DFT results

hydroxylated monoclinic HfO<sub>2</sub>(-111) surface (2.3 terminal OH/nm², 2.3 bridging OH/nm²), N atom (in C8H19N2OW; bonded to C and W, and to Hf of the surface) of the adsorbed product of the step O-W(NtBu)2(NMe2)* + H2O → O-W(NtBu)2(OH)* + HNMe2 (earlier: W(NtBu)2(NMe2)2 binds at O-H and loses NMe2 as HNMe2), coverage = 0.76/nm2 by r²SCAN ΔSCF on r²SCAN+rVV10 geometries (remark: not checked against measurements; the product may have lower forms) → core-level N 1s binding-energy shift (relative to N bonded to C and W in gaseous W(NtBu)2(NMe2)2) 0.18 eV, initial-state part of the N 1s shift (relative to N bonded to C and W in gaseous W(NtBu)2(NMe2)2) 1.11 eV, final-state (screening) part of the N 1s shift (relative to N bonded to C and W in gaseous W(NtBu)2(NMe2)2) -0.93 eV
an SnS-type monolayer of Sn2STe (Sn and S above, Sn and Te below), relaxed from a polar start by LDA (remark: not checked against measurements) → effective charge per metal atom averaged over the polar displacement 4.9 e
V_O near the interface of HfO<sub>2</sub>/SiO<sub>2</sub> on Si<sub>0.5</sub>Ge<sub>0.5</sub>(001) pseudomorphically strained to Si, 0.7 Å into the amorphous SiO2 from interface 1, the upper (001) face of Si0.5Ge0.5 against SiO2, total charge 0, reaction: Si-Si + H2O → Si-OH + H-Si by r²SCAN+rVV10 (remark: one path at one site in one model; not checked against measurements) → forward activation energy 0.81 eV, energy of the transition state relative to the final state 2.10 eV, energy of reaction (final minus initial state) -1.29 eV
OH-terminated amorphous InGaZnO<sub>4</sub> (6.9 OH nm⁻²), C atom (bonded to 2 H and 2 C) of intact adsorbed (3-dimethylaminopropyl)dimethylindium, coverage = 0.86/nm2 by r²SCAN ΔSCF on r²SCAN+rVV10 geometries (remark: not checked against measurements; one small patch, and a learned potential made the glass; the surface is metastable, as it has a lower form; partly dissociated, with a bond stretched by over 18%; a bond of the surface opens) → core-level C 1s binding-energy shift (relative to C bonded to 2 H and 2 C in gaseous InMe2(dmp)) -0.83 eV, initial-state part of the C 1s shift (relative to C bonded to 2 H and 2 C in gaseous InMe2(dmp)) 0.08 eV, final-state (screening) part of the C 1s shift (relative to C bonded to 2 H and 2 C in gaseous InMe2(dmp)) -0.91 eV
wurtzite ZnO, In–Cu complex (In<sub>Zn</sub>–Cu<sub>Zn</sub>), charge +1, spin 1/2, about C1 symmetry, nucleus: O with 1 Cu at 1.93 Å and 3 Zn at 1.98 to 1.99 Å, 1.93 Å from the atom with the most spin by HSE06 → ¹⁷O principal hyperfine coupling constant (smallest in magnitude) -22.7 MHz, principal component of A(¹⁷O) with the second-largest magnitude -22.8 MHz, ¹⁷O A-tensor eigenvalue of largest magnitude -65.8 MHz, core-polarization contribution to the ¹⁷O isotropic hyperfine coupling constant 11.2 MHz
Al<sub>2</sub>O<sub>3</sub> (10-11) (R-3c, No. 167), corundum-type structure, 15.7 Å slab, with a stepped cut in a cell of 5.13 × 8.46 Å at 95°, for the O atom 0.17 Å below the outermost atom by r2SCAN → Bader effective charge Q -1.61 e, shortest O-Al interatomic distance 1.702 Å
In(CH<sub>3</sub>)Cl<sub>2</sub>···In(CH<sub>3</sub>)<sub>2</sub>Cl product complex formed by gas-phase ligand exchange between InCl<sub>3</sub> and In(CH<sub>3</sub>)<sub>3</sub>, S = 0 by ωB97X-D3(BJ) → d(In–Cl) for the bond broken by the reaction 2.48 Å, In-Cl MBO (bond broken on reaction) 0.54, d(In–C) for the bond broken by the reaction 5.29 Å, In-C MBO (bond broken on reaction) 0.00, In–C separation for the bond created by the reaction 2.12 Å, bond order (Mayer) of the In–C bond formed on going from reactants to products 1.09
reaction Rh(Cp)* + H* → Rh* + CpH* on Rh(100) by optB88-vdW//rev-vdW-DF2 (remark: the same calculation in rev-vdW-DF2 missed its lab check; only an estimate, as no saddle converged) → activation energy relative to the separately adsorbed reactants 1.60 eV
polar orthorhombic (Pca21) Hf<sub>0.5</sub>Zr<sub>0.5</sub>O<sub>2</sub> with Y on 9.38% of the cation sites and V on 9.38% of the cation sites, zero pressure, single Hf<sub>13</sub>Zr<sub>13</sub>Y<sub>3</sub>V<sub>3</sub>O<sub>64</sub> SQS realization, uniform (no nucleation or domain walls) switching via Pbcm with through-plane O displacement past the cations by HSE06 on r²SCAN+rVV10 geometries (remark: the polar phase is strongly distorted) → calculated band gap E<sub>g</sub> (at the transition state) 3.19 eV
diffusion of the pair of substitutional O and a vacancy on N sites along the (10-12) twin boundary in WC-type TaN by r2SCAN (remark: not checked against measurements; not relaxed in its magnetic state) → defect segregation energy with respect to bulk TaN (negative = bound) -3.11 eV
non-crystalline In–Ga–Zn oxide with [In]:[Ga]:[Zn] = 1:2:1, In atom (with a share of the trapped electrons; neighbours O at 2.20, 2.31, 2.38 and 2.39 Å; nearest metal Zn at 2.74 Å; 3.99 Å from the defect) at interstitial H (charge -1; as a hydroxyl; nearest metals Zn at 2.5 Å, Ga at 2.5 Å, Ga at 2.6 Å, Zn at 2.9 Å and Ga at 3.1 Å) by r²SCAN ΔSCF (remark: not checked against measurements; a learned potential made the glass; it may ionize in a larger cell; metals trap two of the electrons, and in HSE06 such forms are almost never as stable as charge +1; includes a lasting rearrangement of the glass; without the cell's charged background, about 0.2 eV higher per unit of positive charge) → In 3d chemical shift in binding energy, referenced to the average of all In sites in the defect-free film -0.71 eV
amorphous In-Ga oxide (In:Ga = 2:1), Ga atom (bonded to 4 O; 3.19 Å from the defect) at an O vacancy holding one H (charge +1; as H on metal; the missing O was bonded to 1 In and 2 Ga; nearest metals In at 1.6 Å, Ga at 1.9 Å, Ga at 3.2 Å, In at 3.2 Å and Ga at 3.3 Å) by r2SCAN (remark: not checked against measurements; a learned potential made the glass; includes a lasting rearrangement of the glass; without the cell's charged background, about 0.2 eV higher per unit of positive charge; with the core hole its sign may differ) → initial-state Ga 1s core-level shift (CLS) from the mean Ga binding energy in the defect-free film 0.02 eV, initial-state Ga 1s core-level binding energy shift relative to the same atom in the defect-free structure 0.13 eV